Calculated properties

According to r2SCAN+rVV10, a top Hf atom (originally bonded to 6 F) carrying 2 C2H5 (the surface has 2 F fewer) on amorphous-phase HfOF$_2$ (1.39 nm² cell) (remark: one site of one small amorphous model) has a Bader charge of the Hf atom of 2.59 e, a total Bader charge of the ligands of -0.97 e, an outward displacement of the Hf atom of -0.15 Å, a length of the Hf atom's shortest bond to the surface of 2.04 Å and a number of the Hf atom's remaining bonds to the surface of 4.

At the r2SCAN+rVV10 level, a top Hf atom (originally bonded to 6 F; already out on the surface, 6.3 Å from its lattice site) carrying 1 CH3COO (the surface has 1 F fewer) on m-HfO$_2$($\bar{1}$11) fluorinated to 18.3 F per nm² (in a rebuilt form of the surface, 1.31 nm² cell) (remark: the surface has many rebuilt forms, and lower ones may exist; the surface is metastable, as it has a lower form) shows a Bader charge of the Hf atom of 2.86 e, a total Bader charge of the ligands of -0.64 e, an outward displacement of the Hf atom of -0.36 Å, a length of the Hf atom's shortest bond to the surface of 2.11 Å and a number of the Hf atom's remaining bonds to the surface of 3.

At the r2SCAN+rVV10 level, a top Hf atom (originally bonded to 4 O and 3 Cl) carrying 4 OiPr (the surface has 4 Cl fewer) on chlorinated m-HfO$_2$($\bar{1}$11) with 9.2 Cl/nm² (1.31 nm² cell) (remark: a state may be metastable; includes the strain of a crowded layer) shows a Bader charge of the Hf atom of 2.67 e, a total Bader charge of the ligands of -2.59 e, an outward displacement of the Hf atom of 2.71 Å, a length of the Hf atom's shortest bond to the surface of 2.16 Å and a number of the Hf atom's remaining bonds to the surface of 1.

At the r2SCAN+rVV10 level, a top Hf atom (originally bonded to 6 F) carrying 3 C2H5 (the surface has 3 F fewer) on HfF$_4$ ($\bar{1}$11) surface (1.78 nm² cell) shows a Bader charge of the Hf atom of 2.40 e, a total Bader charge of the ligands of -1.51 e, an outward displacement of the Hf atom of 0.26 Å, a length of the Hf atom's shortest bond to the surface of 2.21 Å and a number of the Hf atom's remaining bonds to the surface of 4.